When the fifth transition state in the aqueous cleavage of the Si-N bond of SiF3-NHSiH3 (a cluster model of silicon nitride) by acid hydrolysis with H3O⁺ (2 further explicit waters, etchant at 1 mol/L, associative path; at this point: Si-N breaks and 2 H transfers) is calculated with ωB97M-V/SMD//B3LYP-D4, the Wiberg bond order between the central Si and the leaving N is 0.06, the intrinsic atomic orbital (IAO) charge on the Si center is 2.13 e and the IAO-derived partial atomic charge on the N being displaced is -1.02 e.

When the third transition state in the aqueous cleavage of the Si-N bond of Si(OH)3-NHSiH3 (a cluster model of silicon nitride) by HF2⁻ (1 further explicit water, etchant at 1 mol/L, associative path; at this point: Si-N breaks) is calculated with ωB97M-V/SMD//B3LYP-D4, the Wiberg bond order between the central Si and the leaving N is 0.22, the intrinsic atomic orbital (IAO) charge on the Si center is 1.93 e and the IAO-derived partial atomic charge on the N being displaced is -0.98 e.

We ran ωB97M-V/SMD//B3LYP-D4 on the third intermediate in the aqueous cleavage of the Si-N bond of Si(OSiH3)2(NH2)-NHSiH3 (a cluster model of silicon oxynitride) by water (helped by NH3) (3 further explicit waters, etchant at 1 mol/L, associative path; at this point: adduct) and found that its Wiberg bond order between the central Si and the leaving N is 0.75, its intrinsic atomic orbital (IAO) charge on the Si center is 1.76 e and its IAO-derived partial atomic charge on the N being displaced is -1.17 e.

We ran ωB97M-V/SMD//B3LYP-D4 on the intermediate in the aqueous cleavage of the Si-N bond of SiH(OH)2-NHSiH3 (a cluster model of silicon nitride) by H3PO4 with H3O⁺ (3 further explicit waters, etchant at 1 mol/L, its parts already together, associative path; at this point: adduct) and found that its Wiberg bond order between the central Si and the leaving N is 0.42, its intrinsic atomic orbital (IAO) charge on the Si center is 1.60 e and its IAO-derived partial atomic charge on the N being displaced is -0.94 e.

We ran ωB97M-V/SMD//B3LYP-D4 on the first intermediate in the aqueous cleavage of the Si-N bond of SiF2-NH in the ring SiF2NH(SiH2NH)3 (a cluster model of silicon nitride) by F⁻ (3 further explicit waters, etchant at 1 mol/L, associative path; at this point: adduct) and found that its Wiberg bond order between the central Si and the leaving N is 0.71, its intrinsic atomic orbital (IAO) charge on the Si center is 1.86 e, its IAO-derived partial atomic charge on the N being displaced is -1.19 e and its new-bond Si–O Wiberg index is 0.70.

When the third transition state in the aqueous cleavage of the Si-N bond of SiF3-NHSiH3 (a cluster model of silicon nitride) by OH⁻ (6 further explicit waters, etchant at 1 mol/L, associative path; at this point: 2 H transfers) is calculated with ωB97M-V/SMD//B3LYP-D4, the Wiberg bond order between the central Si and the leaving N is 0.52, the intrinsic atomic orbital (IAO) charge on the Si center is 1.91 e and the IAO-derived partial atomic charge on the N being displaced is -1.07 e.

When the third activated complex of the reaction in which an aqueous H2PO4⁻ ion breaks the silicon–nitrogen bond of the SiCN model compound Si(CH3)2(NH2)-NHSiH3 (3 further explicit waters, etchant at 1 mol/L, associative path; at this point: Si-N breaks) is calculated with ωB97M-V/SMD//B3LYP-D4, the Wiberg bond order between the central Si and the leaving N is 0.12, the intrinsic atomic orbital (IAO) charge on the Si center is 1.64 e and the IAO-derived partial atomic charge on the N being displaced is -1.00 e.

When the first transition state in the aqueous cleavage of the Si-N bond of Si(OH)3-NHSi(NH2)3 (a cluster model of silicon nitride) by water (3 further explicit waters, in pure water, associative path; at this point: Si-O forms and H transfer) is calculated with ωB97M-V/SMD//B3LYP-D4, the Wiberg bond order between the central Si and the leaving N is 0.73, the intrinsic atomic orbital (IAO) charge on the Si center is 1.82 e, the IAO-derived partial atomic charge on the N being displaced is -1.19 e and the Wiberg bond index of the forming Si–O bond is 0.42.